Calculated properties

LaOs2B2 (No. 70), (010) face, top layer B, then LaOs2; r2SCAN meta-GGA; electron work function: 3.96 eV
AgInTeSe (No. 160), (10-11) face, top layer half a layer of Te, then Ag; r2SCAN+rVV10; electron work function: 5.48 eV